Calculated properties

At the r2SCAN level, Nb2MoAl7Co (Cm) shows a mean distance from the Nb site to its 12 nearest neighbours of 2.796 Å.

At the r2SCAN level, Nb₃Ni₂AgAl₁₅ (Cm) shows a mean distance from the Nb site to its 12 nearest neighbours of 2.876 Å.

According to PBEsol, Nb₂Ru₇Co₃ (Pm) has a mean distance from the Nb site to its 12 nearest neighbours of 2.679 Å.